Simulation summary

Rb₂TlKH₄ (Cmmm) by PBEsol -> theoretical lowest direct bandgap 1.882 eV